We ran DFT-r2SCAN on an O atom (bonded to 2 In and 2 Zn; 2.69 Å from the defect) at interstitial H (charge -1; as H on metal; nearest metals Zn at 1.6 Å, In at 2.0 Å, Zn at 2.4 Å, Zn at 2.7 Å and Zn at 3.1 Å) in amorphous In-Zn oxide (In:Zn = 1:1) (remark: such values missed their lab check; a learned potential made the glass; usually not the lowest form at this charge; includes a lasting rearrangement of the glass) and found that its ¹⁷O quadrupolar coupling constant C_Q is -0.68 MHz and its EFG tensor asymmetry is 0.84.